monoclinic Ni3Pd2Cu intermetallic in C2/m
functional: r2SCAN
net magnetization: 0.43 T
spin polarization at E_F: -67 %

triclinic RhTiF6 (rhodium titanium fluoride) in P-1
functional: r²SCAN+U
avg. spin mag. moment per Rh (own + induced): 1 μ_B

orthorhombic TiTaNi intermetallic in Fmmm
functional: r2SCAN
magnetic moment per atom: 0.0 μB per atom

rhombohedral Rb2KEuCl6 (rubidium potassium europium chloride) in R-3m
functional: r²SCAN+rVV10 shifted to the HSE06 gap
ordinary-ray index of refraction at a wavelength of 589 nm: 1.58
refractive index along the c axis at 589 nm: 1.57